DFT results

Ga4NPAs2 (space group #82) by BLYP => atomic volume 21 Å^3/atom
GaTe, atomically thin sheet by r2SCAN => conduction band minimum below the vacuum level 3.8 eV